First-principles data

r2SCAN meta-GGA gives Nb2Ni9Ga (space group P4/mmm) a CIELAB lightness of 83, a colour parameter a* of 0.00, a b* coordinate in CIELAB colour space of 0.00 and a CIELAB chroma of 0.00. r2SCAN meta-GGA gives MgZnSi2O6 (space group C2/c) a formation energy from the elements of -2.77 eV atom⁻¹. r2SCAN meta-GGA predicts that Sc3Fe2Zn (space group P4/mmm) has a real part of the dielectric function at 633 nm of -1.6 and an ε″(633 nm) of 15. r2SCAN meta-GGA gives Sc4TiN5 (space group I4/mmm) an absorption cross section per particle volume (C_abs/V) for a small sphere immersed in water, 400 to 700 nm of 8.0 μm²/μm³ and an absorption cross section per particle volume (C_abs/V) for a small sphere immersed in water, 700 to 1350 nm of 17 μm²/μm³. HSE06 hybrid DFT gives K2Ca2IrO6 (space group C2/m) a calculated bandgap energy of 2.44 eV. r2SCAN meta-GGA predicts that SrCa4Mg2 (space group Cmmm) has a CIELAB lightness of 87, a colour parameter a* of 3, a b* coordinate in CIELAB colour space of 10 and a CIELAB chroma of 10. r2SCAN meta-GGA predicts that Y2AgNpO8 (space group C2/m) (remark: Its Ag is formally divalent, but has no moment here. Opposed spins weren't tried, and may lie lower and have a far wider gap, so this state and its values may be false) has an energy above hull (E_hull) of 80 meV per atom, a cohesion energy of 5.79 eV atom⁻¹, a mass density of 6.25 g/cc and a formation energy E_f calculated with spin–orbit coupling (SOC) of -2.644 eV atom⁻¹. r2SCAN meta-GGA gives YPtP (space group P-6m2) a shear modulus of elasticity of 53.6 GPa, an elastic modulus of 142 GPa, a Poisson's coefficient ν of 0.33, a mass density of 9.16 g/cc, a K of 130 GPa and a universal anisotropy index A^U of 0.29. r2SCAN meta-GGA predicts that CaLa2MgIr (space group P4/mmm) has a Ca 3d PDOS at EF (states/eV/Ca atom) of 0.43, a La 5d PDOS at EF (states/eV/La atom) of 0.70, a La 4f PDOS at EF (states/eV/La atom) of 0.062 and an Ir 5d PDOS at EF (states/eV/Ir atom) of 0.13. r2SCAN meta-GGA predicts that SnGe2Si (space group I-42d) has a minimum Ge–Si interatomic distance of 2.41 Å and a minimum Sn–Ge interatomic distance of 2.64 Å. r²SCAN+rVV10 shifted to the HSE06 gap predicts that TlYSeS (space group P63mc) has a refractive index n (λ → ∞) of 2.64, a high-frequency dielectric constant ε∞ of 6.98, a 589 nm refractive index of 2.85, a zero-frequency electronic birefringence Δn(0) of 0.093, a double refraction for 589 nm light of 0.112 and a photon energy hν at the 1 per micron onset of direct absorption of 3.23 eV. r²SCAN+rVV10 gives K3NaAg2P2 (space group Pm) a minimum Ag–P interatomic distance of 2.44 Å, a minimum Na–P interatomic distance of 3.04 Å, a minimum K–P interatomic distance of 3.21 Å, a shortest K–K distance of 3.24 Å and a minimum K–Na interatomic distance of 3.28 Å.